Calculated properties

| crystal | case | method | remark | result |
|---|---|---|---|---|
| clean Cu(111) single-crystal surface | ordered monolayer of the phosphonic acid C2H7O3P (R-PO(OH)2 → RPO3H* + ½ H2, R = ethyl), 1-molecule cell, 4.55 molecules/nm² | rev-vdW-DF2 | this kind of calculation missed its lab check | monolayer thickness d between the uppermost atoms of the uncoated substrate and of the molecules, neglecting H 5.5 angstrom |
| gaseous Si(NH2)3(cyclo[C(CH2CH3)CHCHCHCH]) | - | ωB97X-D3(BJ) | - | permanent dipole moment 1.06 D |